Within harmonic transition-state theory on r²SCAN+rVV10//rev-vdW-DF2, the reaction Ru(cymene)* → Ru(cyclo[C(CH(CH2)(CH3))CHCHC(CH3)CHCH])* + H* on Ru(10-15) (cymene: p-cymene) (remark: the same calculation in rev-vdW-DF2 missed its lab check on barriers) is found to have a base-10 logarithm of the forward reaction rate constant in s⁻¹ at 200 °C of 9.4, a base-10 logarithm of the forward reaction rate constant in s⁻¹ at 300 °C of 10.0, a base-10 logarithm of the forward reaction rate constant in s⁻¹ at 400 °C of 10.5 and a base-10 logarithm of the per-site reverse rate constant in s⁻¹ at 300 °C and unit coverages of 5.5.

HCOOH* → HCOO* + H* on Ni(111) was studied in harmonic transition-state theory on r²SCAN+rVV10//rev-vdW-DF2 (remark: the same calculation in rev-vdW-DF2 missed its lab check on barriers), where its base-10 logarithm of the forward reaction rate constant in s⁻¹ at 200 °C equals 10.8, its base-10 logarithm of the forward reaction rate constant in s⁻¹ at 300 °C equals 11.2, its base-10 logarithm of the forward reaction rate constant in s⁻¹ at 400 °C equals 11.5, its base-10 logarithm of the per-site reverse rate constant in s⁻¹ at 300 °C and unit coverages equals 2.5 and its log10 of the reactive sticking probability at 300 °C equals 0.0.

Within harmonic transition-state theory on optB88-vdW//rev-vdW-DF2, the H-elimination step cyclo[CH2CH2CH2CH2CH]* → cyclo[CH2CH2CH2CHCH]* + H* on an Al3Sc(111) slab with Al/Sc termination (remark: the same calculation in rev-vdW-DF2 missed its lab check on barriers) is found to have a base-10 logarithm of the forward reaction rate constant in s⁻¹ at 200 °C of 7.9, a base-10 logarithm of the forward reaction rate constant in s⁻¹ at 300 °C of 8.8, a base-10 logarithm of the forward reaction rate constant in s⁻¹ at 400 °C of 9.5 and a base-10 logarithm of the per-site reverse rate constant in s⁻¹ at 300 °C and unit coverages of 7.9.

Within harmonic transition-state theory on rev-vdW-DF2, the step c-[CH2CH2CH2CHCH2CH2CHCH](ad) → cod(ad) + H(ad) on the (111) facet of Ir (cod: 1,5-cyclooctadiene) (remark: this method missed its lab check on barriers) is found to have a base-10 logarithm of the forward reaction rate constant in s⁻¹ at 200 °C of 5.4, a base-10 logarithm of the forward reaction rate constant in s⁻¹ at 300 °C of 6.8, a base-10 logarithm of the forward reaction rate constant in s⁻¹ at 400 °C of 7.9 and a base-10 logarithm of the per-site reverse rate constant in s⁻¹ at 300 °C and unit coverages of 5.3.

Within harmonic transition-state theory on r²SCAN+rVV10//rev-vdW-DF2, Cl–H bond scission in adsorbed HCl to give adatoms on oxygen-precovered Mo(110) (10.7 O atoms/nm²) (1.12 nm² cell) (remark: the same calculation in rev-vdW-DF2 missed its lab check on clean surfaces' barriers; an adsorbed state may be short-lived; the layer has a lower arrangement that the search missed; the saddle is mainly another motion than the bond's breaking) is found to have a base-10 logarithm of the forward reaction rate constant in s⁻¹ at 200 °C of 9.5, a base-10 logarithm of the forward reaction rate constant in s⁻¹ at 300 °C of 10.0 and a base-10 logarithm of the forward reaction rate constant in s⁻¹ at 400 °C of 10.5.

Within harmonic transition-state theory on rev-vdW-DF2, the fragmentation of adsorbed SiClOH into OH and SiCl adspecies on Si-terminated t-WSi2(112) (remark: this method missed its lab check on barriers) is found to have a base-10 logarithm of the forward reaction rate constant in s⁻¹ at 200 °C of 8.3, a base-10 logarithm of the forward reaction rate constant in s⁻¹ at 300 °C of 9.0 and a base-10 logarithm of the forward reaction rate constant in s⁻¹ at 400 °C of 9.5.

Within harmonic transition-state theory on rev-vdW-DF2, CF3C(O)CC(O)CF(O)O* → CF3C(O)CCO* + OCFO* on Cu(111) (remark: this method missed its lab check on barriers) is found to have a base-10 logarithm of the forward reaction rate constant in s⁻¹ at 200 °C of 8.4, a base-10 logarithm of the forward reaction rate constant in s⁻¹ at 300 °C of 9.3, a base-10 logarithm of the forward reaction rate constant in s⁻¹ at 400 °C of 9.9 and a base-10 logarithm of the per-site reverse rate constant in s⁻¹ at 300 °C and unit coverages of -4.3.

Within harmonic transition-state theory on optB88-vdW//rev-vdW-DF2, the reaction Rh(CH2CHCHCH2)(Cp)* + O* → Rh(cyclo[CCHCHCHCH])(CH2CHCHCH2)* + OH* on Rh(111) (remark: the same calculation in rev-vdW-DF2 missed its lab check on barriers) is found to have a common logarithm of the rate constant of the forward reaction in s⁻¹ per site, at 200 °C and unit coverages of 0.6, a common logarithm of the rate constant of the forward reaction in s⁻¹ per site, at 300 °C and unit coverages of 2.8, a common logarithm of the rate constant of the forward reaction in s⁻¹ per site, at 400 °C and unit coverages of 4.3 and a base-10 logarithm of the per-site reverse rate constant in s⁻¹ at 300 °C and unit coverages of -1.6.

Ti(N(CH3)2)2Cl2 + Al(C2H5)2 → Ti(N(CH3)2)2Cl + Al(C2H5)2Cl (all species adsorbed on Al3Ti(110), Al termination) was studied in harmonic transition-state theory on r²SCAN+rVV10//rev-vdW-DF2 (remark: the same calculation in rev-vdW-DF2 missed its lab check on barriers; may include the slab's own magnetism), where its common logarithm of the rate constant of the forward reaction in s⁻¹ per site, at 200 °C and unit coverages equals 6.0, its common logarithm of the rate constant of the forward reaction in s⁻¹ per site, at 300 °C and unit coverages equals 7.1, its common logarithm of the rate constant of the forward reaction in s⁻¹ per site, at 400 °C and unit coverages equals 7.9 and its base-10 logarithm of the per-site reverse rate constant in s⁻¹ at 300 °C and unit coverages equals 6.9.

Within harmonic transition-state theory on rev-vdW-DF2, SiH3SiH2SiH2(ads) → SiH3SiH2(ads) + SiH2(ads) on TiSi(210) (Si termination, cell axes b < c < a) (remark: this method missed its lab check on barriers; an adsorbate has partly split) is found to have a base-10 logarithm of the forward reaction rate constant in s⁻¹ at 200 °C of 6.0, a base-10 logarithm of the forward reaction rate constant in s⁻¹ at 300 °C of 7.3 and a base-10 logarithm of the forward reaction rate constant in s⁻¹ at 400 °C of 8.2.

Within harmonic transition-state theory on RPBE//rev-vdW-DF2, the H-elimination step cyclo[C(CH2CH3)(SiH)CHCHCHCH]* → cyclo[C(CH2CH3)(Si)CHCHCHCH]* + H* on a NiSi(111) slab with Ni/Si termination (remark: the surface itself rearranges) is found to have a base-10 logarithm of the forward reaction rate constant in s⁻¹ at 200 °C of 6.7, a base-10 logarithm of the forward reaction rate constant in s⁻¹ at 300 °C of 7.9 and a base-10 logarithm of the forward reaction rate constant in s⁻¹ at 400 °C of 8.7.

Within harmonic transition-state theory on RPBE//rev-vdW-DF2, surface decomposition of SiH2F2* to SiH2F* + F* on the Si termination of TiSi2(111) in the C54 phase (remark: the reactant is unbound in this method, so this means little) is found to have a base-10 logarithm of the forward reaction rate constant in s⁻¹ at 200 °C of 3.1, a base-10 logarithm of the forward reaction rate constant in s⁻¹ at 300 °C of 4.6 and a base-10 logarithm of the forward reaction rate constant in s⁻¹ at 400 °C of 5.7.